Computed values

We ran GGA-PBEsol on a Ba2SrSeO6(110) slab [Fm-3m] (5.9 Å slab) and found that its valence band maximum below the vacuum level is 4.3 eV. When In3Te2S2 [P-1] is calculated with r²SCAN, the average DOS within approximately ±0.4 eV of the Fermi level is 0.227 states/eV per atom. We ran r2SCAN+rVV10 on the (11-20) surface of ZrNiGe [P63mc] (6.1 Å film) and found that its work function φ is 4.4 eV. We ran HISS on MgHg2S3 [Imm2] and found that its calculated lowest direct bandgap is 1.924 eV. We ran vdW-DF on Mn2CoAl [F-43m] (remark: doubtful: the moment doesn't fit the electron count, so bands are partly filled on this k-mesh) and found that its max. atomic spin moment m_s is 3.243 μB. We ran GGA-PBEsol on a CdSbO2Cl(110) slab [P21/m] (6.6 Å slab) and found that its surface energy γ is 0.4 J/m^2. When a sheet of HBiSe2O6 is calculated with HSE, the a is 4.778 Å, the b-axis length is 4.798 Å and the vertical distance between the top and bottom atoms is 4.940 Å. When a neutral Pt self-interstitial (Pt_i) in Y6PtIn2 [P-62m] (supercell of 27 atoms) is calculated with r²SCAN, the average DOS within approximately ±0.4 eV of the Fermi level is 1.061 states/eV per atom. We ran vdW-DF3-opt1 on the (010) surface of La2ZnSi [P21/m] (8.2 Å film) and found that its work function φ is 2.9 eV. We ran GGA-PBEsol on an ordered Cd0.75Zn0.25S0.25Te0.75(11-20) slab [R3m] (6.6 Å slab) and found that its valence band maximum below the vacuum level is 5.4 eV. When BaAgSF [P4/nmm] is calculated with HISS, the calculated lowest direct bandgap is 2.983 eV. We ran rev-vdW-DF2 on a (001)-oriented film of lead dichloride (PbCl2) (thickness t ≈ 9 Å) and found that its a is 4.477 Å, its b-axis length is 7.530 Å, its nearest-neighbor distance averaged over all atoms is 2.832 Å and its vertical distance between the top and bottom atoms is 7.787 Å.